Computed values

According to PBE, cubic CsLaIrO6 (space group F-43m) has a ΔE_f of -1.4 eV per atom.

According to r²SCAN, rhombohedral Cs2Mg(TeO3)2 (space group R-3m) has a ΔE_f of -1.7 eV per atom.